We ran r²SCAN+rVV10 shifted to the HSE06 gap on Ca3AsCl3 in Pm-3m and found that its n∞ is 2.04, its ε∞ is 4.15, its refractive index at 589 nm is 2.17, its direct absorption edge (α = 1 μm⁻¹) is 2.73 eV, its calculated absorption onset energy minus bandgap is 0.00 eV and its direct absorption edge (α = 10 μm⁻¹) is 3.10 eV. We ran r²SCAN+rVV10 on triclinic AlHI in P-1 and found that its volume per atom is 24.8 A^3/atom.